PBE run on trigonal NbZr2CN2 (P3m1), under 6 GPa finished: mean atomic volume = 11.6 Å³/atom